c-Zr₃N₄ in I4̄3d / r2SCAN+rVV10 / cohesion energy 7.14 eV per atom